vdW-DF2 run on Hf4Zr2CO2 [C2/m] finished: mean atomic volume = 17 Å³/atom
DFT (PBEsol) run on La2PdSn4 [Pm] finished: mean atomic volume = 26 Å³/atom
r2SCAN+rVV10 run on HfZr4Ag [P4/mmm] finished: mean atomic volume = 22 Å³/atom
rigid-ion Morse (force field) run on Ti2GeO6 [P42/mnm] finished: mean atomic volume = 10 Å³/atom
hybrid DFT (HSE06) run on ordered PbTe0.5S0.5 [Pmmm] finished: mean atomic volume = 31 Å³/atom
PET-MAD-S 1.6 (machine-learned potential) run on ordered In0.8Ga0.2As0.4Sb0.6 [I-4m2] finished: mean atomic volume = 31 Å³/atom
DFT (PBEsol) run on Y4CSe2 [Cmmm] finished: mean atomic volume = 24 Å³/atom
MACE-MPA-0 (machine-learned potential) run on TiNb3Co8Al4 [Pm-3m] finished: mean atomic volume = 13 Å³/atom
MACE-MPA-0 (machine-learned potential) run on CaCu2GaGe [Imm2] finished: mean atomic volume = 18 Å³/atom
PET-OMat-S+D3(BJ) (machine-learned potential) run on P4Se3S3 [P21] (remark: doubtful: it relaxed to a cell whose proportions differ from the given one's by over 8%) finished: mean atomic volume = 23 Å³/atom
r2SCAN+D3(BJ) run on SrThBr6 [Pmma] finished: mean atomic volume = 30 Å³/atom
DFT (PBEsol) run on Pt2SnBi [P-6m2] finished: mean atomic volume = 21 Å³/atom
DFT (PBEsol) run on AgPS [Pnma] finished: mean atomic volume = 20 Å³/atom
DFT-LDA run on Ca6AlFeO2 [Fm-3m] (remark: doubtful) finished: mean atomic volume = 21 Å³/atom
DFT (PBEsol) run on ordered MgSe0.5S2.5 [C2/c] finished: mean atomic volume = 20 Å³/atom
PET-MAD-S 1.6 (machine-learned potential) run on Hf4In2BN [P-3m1] finished: mean atomic volume = 18 Å³/atom